Calculated properties

Crystal & System & Method & Remark & ¹⁷O C_Q [MHz] \\
\hline
amorphous InGaZnO4 (cooled at 270 K/ps) & O atom (bonded to 1 In, 1 Ga and 2 Zn at 1.91 to 2.18 Å), defect-free, quenched sample 7 & HSE06 on r2SCAN geometries & such values missed their lab check; a learned potential made the glass & 2.23 \\